DFT results

Calculations on orthorhombic BaCo₁₀As₆ [Pnma] with DFT-r2SCAN yield a Ba 5p electron count per atom (filled states) of 6.0, a Ba 5p-band center vs. EF (occupied states) of -13.49 eV, a Co 3d electron count per atom (filled states) of 7.9, a Co 3d-band center vs. EF (occupied states) of -2.12 eV, an As 4s electron count per atom (filled states) of 1.6 and an As 4s-band center vs. EF (occupied states) of -12.20 eV.